First-principles data

1. a-Al₂O₃ with a surface OH coverage of 7.2 per nm², MoOCl4 adsorbed on a full inhibitor layer of butylphosphonic acid (bound by BuPO3H2 + OH* → PC4H10O3* + H2O; 5.4 per nm²), 1.11 nm² slab cell, gas phase at 10 Pa: transition-state theory on r2SCAN+rVV10 (remark: not checked against measurements; one patch of a glass that a learned potential made; the reference layer relaxed to a lower form; the slab has a lower form; with estimated vibrations) lg θeq for molecular adsorption at 400 °C, with no reactions considered -10.0
2. Co(0001) (clean surface), bis(ethylcyclopentadienyl)ruthenium adsorbed on a full inhibitor layer of bis(dimethylamino)dimethylsilane (bound by SiMe2(NMe2)2 → SiC6H17N2* + ½ H2; 0.7 per nm²), 1.47 nm² slab cell, gas phase at 10 Pa: transition-state theory on rev-vdW-DF2//r2SCAN+rVV10 (remark: not checked against measurements; the inhibitors move aside, over an unknown barrier; with estimated vibrations) lg θeq for molecular adsorption at 250 °C, with no reactions considered -8.0
3. a-SiO₂ with a surface OH coverage of 4.1 per nm², tetrakis(dimethylamido)hafnium adsorbed on a full inhibitor layer of dichlorodimethylsilane (bound by SiMe2Cl2 + H* → SiC2H6Cl* + HCl; 2.8 per nm²), 1.45 nm² slab cell, gas phase at 10 Pa: transition-state theory on HSE06-D3(BJ)//r2SCAN+rVV10 (remark: not checked against measurements; one patch of a glass that a learned potential made; the slab has a lower form; with estimated vibrations) lg θeq for molecular adsorption at 250 °C, with no reactions considered -8.9
4. Cu(111) (clean surface), RuO4 adsorbed on a full inhibitor layer of aniline (bound by aniline → C6H6N* + ½ H2; 5.4 per nm²), 1.48 nm² slab cell, gas phase at 10 Pa: transition-state theory on optB88-vdW//r2SCAN+rVV10 (remark: not checked against measurements; with estimated vibrations) lg θeq for molecular adsorption at 250 °C, with no reactions considered -5.9